Simulation summary

When orthorhombic AuGeS [Pmn21, #31] is calculated with r²SCAN, the elastic tensor component C11 is 110 GPa, the elastic tensor component C12 is 69.4 GPa, the elastic tensor component C13 is 66.1 GPa, the elastic tensor component C22 is 117 GPa, the elastic tensor component C23 is 74.9 GPa and the elastic tensor component C33 is 149 GPa.

When rhombohedral ThCaP2 [R-3m, #166] is calculated with r2SCAN+rVV10, the elastic tensor component C11 is 149 GPa, the elastic tensor component C12 is 41.7 GPa, the elastic tensor component C13 is 46.9 GPa, the elastic tensor component C33 is 114 GPa, the elastic tensor component C44 is 53.7 GPa and the elastic tensor component C14 is 13.0 GPa.

We ran r2SCAN+rVV10 on triclinic C32H28Co3N6O10 [P-1, #2] and found that its elastic tensor component C11 is 39.0 GPa, its elastic tensor component C12 is 16.8 GPa, its elastic tensor component C13 is 20.9 GPa, its elastic tensor component C22 is 49.5 GPa, its elastic tensor component C23 is 20.2 GPa and its elastic tensor component C33 is 25.9 GPa.

We ran r2SCAN+rVV10 on Zr2VTe4 [C2/m] and found that its elastic tensor component C46 is 13.2 GPa.

When tetragonal Pt2RuV [P4/mmm, #123] is calculated with r²SCAN, the elastic tensor component C11 is 412 GPa, the elastic tensor component C12 is 204 GPa, the elastic tensor component C13 is 179 GPa, the elastic tensor component C33 is 446 GPa, the elastic tensor component C44 is 196 GPa and the elastic tensor component C66 is 208 GPa.

When monoclinic Sn4Pt3Rh [P2/m, #10] is calculated with r²SCAN, the elastic tensor component C11 is 296 GPa, the elastic tensor component C12 is 95.2 GPa, the elastic tensor component C13 is 94.7 GPa, the elastic tensor component C22 is 187 GPa, the elastic tensor component C23 is 136 GPa and the elastic tensor component C33 is 186 GPa.

We ran r²SCAN on orthorhombic PtRh2La2Si3 [Amm2, #38] and found that its elastic tensor component C44 is 64.2 GPa, its elastic tensor component C55 is 67.9 GPa and its elastic tensor component C66 is 87.6 GPa.

When monoclinic In5Se5Cl [P21/m, #11] is calculated with r2SCAN+rVV10, the elastic tensor component C11 is 67.2 GPa, the elastic tensor component C12 is 24.7 GPa, the elastic tensor component C13 is 25.0 GPa, the elastic tensor component C22 is 71.5 GPa, the elastic tensor component C23 is 28.2 GPa and the elastic tensor component C33 is 46.4 GPa.